Calculations on Ti-doped t-ZrO2 (P42/nmc, 12.5% Ti on cation sites) (in-plane lattice fixed to the polar phase's (001) plane at +2% biaxial strain, most stable orientation of this phase, one Zr28Ti4O64 special quasirandom structure) with r2SCAN+rVV10 (remark: the tetragonal cell is distorted, and is tetragonal only on average) yield a mean net Bader charge of Ti of 2.34 e, a mean net Bader charge of Zr of 2.69 e and a mean net Bader charge of O of -1.32 e.
With r2SCAN+rVV10, we obtain for Ti-substituted ZrO2 (monoclinic, P21/c) with a Ti cation fraction of 6.25% (in-plane lattice fixed to the polar phase's (111) plane at -2% biaxial strain, most stable orientation of this phase, one Zr30Ti2O64 special quasirandom structure) (remark: the monoclinic phase is strongly distorted) a mean net Bader charge of Ti of 2.36 e, a mean net Bader charge of Zr of 2.69 e and a mean net Bader charge of O of -1.33 e.